DFT (r2SCAN) run on Pt5YSi2 (space group Immm) finished: reflectance at 450 nm = 50 %, reflectance at 550 nm = 53 %, reflectance at 633 nm = 54 %, reflectance at 650 nm = 54 %
DFT (r2SCAN) run on CaCu5-type Co5Th finished: reflectance at 450 nm = 60 %, reflectance at 550 nm = 65 %, reflectance at 633 nm = 62 %, reflectance at 650 nm = 62 %
DFT (r2SCAN) run on AlPd2Mg2 (space group C2/c) finished: reflectance at 450 nm = 60 %, reflectance at 550 nm = 68 %, reflectance at 633 nm = 70 %, reflectance at 650 nm = 70 %
DFT (r2SCAN) run on Ni2Zr2Mg (space group P4/mbm) finished: reflectance at 450 nm = 55 %, reflectance at 550 nm = 51 %, reflectance at 633 nm = 57 %, reflectance at 650 nm = 57 %
DFT (r2SCAN) run on Zn3Ta3N (space group Fd-3m) finished: reflectance at 450 nm = 45 %, reflectance at 550 nm = 47 %, reflectance at 633 nm = 48 %, reflectance at 650 nm = 49 %
DFT (r2SCAN) run on Sc3SiC (space group Pm-3m) finished: reflectance at 450 nm = 41 %, reflectance at 550 nm = 44 %, reflectance at 633 nm = 45 %, reflectance at 650 nm = 45 %
r²SCAN+rVV10 run on AgLa5Te4 (space group Immm) finished: reflectance at 450 nm = 23 %, reflectance at 550 nm = 19 %, reflectance at 633 nm = 26 %, reflectance at 650 nm = 28 %
DFT (r2SCAN) run on BiInAu4 (space group Cmcm) finished: reflectance at 450 nm = 67 %, reflectance at 550 nm = 70 %, reflectance at 633 nm = 73 %, reflectance at 650 nm = 73 %
DFT (r2SCAN) run on Hf2Ni (space group C2/m) finished: reflectance at 450 nm = 53 %, reflectance at 550 nm = 55 %, reflectance at 633 nm = 58 %, reflectance at 650 nm = 58 %
DFT (r2SCAN) run on Ti5Si2Bi (space group I4/mcm) finished: reflectance at 450 nm = 43 %, reflectance at 550 nm = 48 %, reflectance at 633 nm = 48 %, reflectance at 650 nm = 48 %
DFT (r2SCAN) run on AgPtPd (space group P3m1) finished: reflectance at 450 nm = 58 %, reflectance at 550 nm = 65 %, reflectance at 633 nm = 69 %, reflectance at 650 nm = 70 %
DFT (r2SCAN) run on BaYbZn2Sn2 (space group P-3m1) finished: reflectance at 450 nm = 50 %, reflectance at 550 nm = 53 %, reflectance at 633 nm = 50 %, reflectance at 650 nm = 49 %
DFT (r2SCAN) run on Cu4Au3Zn4 (space group Immm) finished: reflectance at 450 nm = 58 %, reflectance at 550 nm = 67 %, reflectance at 633 nm = 70 %, reflectance at 650 nm = 70 %
DFT (r2SCAN) run on Ga4In5Cd (space group P4/mmm) finished: reflectance at 450 nm = 91 %, reflectance at 550 nm = 91 %, reflectance at 633 nm = 90 %, reflectance at 650 nm = 90 %
DFT (r2SCAN) run on Pd3NiMg4 (space group R-3m) finished: reflectance at 450 nm = 51 %, reflectance at 550 nm = 66 %, reflectance at 633 nm = 69 %, reflectance at 650 nm = 69 %
DFT (r2SCAN) run on NiAuZn4 (space group C2/m) finished: reflectance at 450 nm = 61 %, reflectance at 550 nm = 59 %, reflectance at 633 nm = 57 %, reflectance at 650 nm = 57 %
r²SCAN+rVV10 run on Ga4BiSb2Te (space group I-42m) finished: reflectance at 450 nm = 43 %, reflectance at 550 nm = 38 %, reflectance at 633 nm = 34 %, reflectance at 650 nm = 34 %
DFT (r2SCAN) run on AlAu4Ba2Si3 (space group P-4m2) finished: reflectance at 450 nm = 48 %, reflectance at 550 nm = 48 %, reflectance at 633 nm = 54 %, reflectance at 650 nm = 54 %
r²SCAN+rVV10 run on K2AgSnBr6 (space group I4/m) finished: reflectance at 450 nm = 13 %, reflectance at 550 nm = 8 %, reflectance at 633 nm = 16 %, reflectance at 650 nm = 18 %
r²SCAN+rVV10 run on Ba3Sr2Au4Zn2 (space group P-3m1) finished: reflectance at 450 nm = 52 %, reflectance at 550 nm = 65 %, reflectance at 633 nm = 71 %, reflectance at 650 nm = 72 %
DFT (r2SCAN) run on Zn2Pt8Sb (space group C2/m) finished: reflectance at 450 nm = 56 %, reflectance at 550 nm = 60 %, reflectance at 633 nm = 62 %, reflectance at 650 nm = 62 %
DFT (r2SCAN) run on CuCa3Si3 (space group C2/m) finished: reflectance at 450 nm = 47 %, reflectance at 550 nm = 43 %, reflectance at 633 nm = 40 %, reflectance at 650 nm = 39 %
DFT (r2SCAN) run on GaNi6Ge (space group P4/mmm) finished: reflectance at 450 nm = 61 %, reflectance at 550 nm = 70 %, reflectance at 633 nm = 69 %, reflectance at 650 nm = 70 %
DFT (r2SCAN) run on Y2Ni3CuGe4 (space group P-4m2) finished: reflectance at 450 nm = 41 %, reflectance at 550 nm = 40 %, reflectance at 633 nm = 51 %, reflectance at 650 nm = 54 %
DFT (r2SCAN) run on AlTi2Si3 (space group Amm2) finished: reflectance at 450 nm = 51 %, reflectance at 550 nm = 49 %, reflectance at 633 nm = 50 %, reflectance at 650 nm = 51 %
DFT (r2SCAN) run on Ga5IrSc3 (space group Amm2) finished: reflectance at 450 nm = 51 %, reflectance at 550 nm = 50 %, reflectance at 633 nm = 53 %, reflectance at 650 nm = 53 %
DFT (r2SCAN) run on Ir2Ni3 (space group R-3m) finished: reflectance at 450 nm = 71 %, reflectance at 550 nm = 69 %, reflectance at 633 nm = 71 %, reflectance at 650 nm = 71 %
DFT (r2SCAN) run on AcRu2B2 (space group Fddd) finished: reflectance at 450 nm = 50 %, reflectance at 550 nm = 51 %, reflectance at 633 nm = 47 %, reflectance at 650 nm = 47 %
DFT (r2SCAN) run on Pd3Au4Al4 (space group Immm) finished: reflectance at 450 nm = 54 %, reflectance at 550 nm = 58 %, reflectance at 633 nm = 55 %, reflectance at 650 nm = 56 %
DFT (r2SCAN) run on InZrY2O (space group P4/mmm) finished: reflectance at 450 nm = 55 %, reflectance at 550 nm = 53 %, reflectance at 633 nm = 57 %, reflectance at 650 nm = 57 %
DFT (r2SCAN) run on Zn4Au2La (space group P42/mnm) finished: reflectance at 450 nm = 61 %, reflectance at 550 nm = 65 %, reflectance at 633 nm = 63 %, reflectance at 650 nm = 64 %
r²SCAN+rVV10 run on Bi5HfLa3 (space group P63/mcm) finished: reflectance at 450 nm = 50 %, reflectance at 550 nm = 51 %, reflectance at 633 nm = 50 %, reflectance at 650 nm = 50 %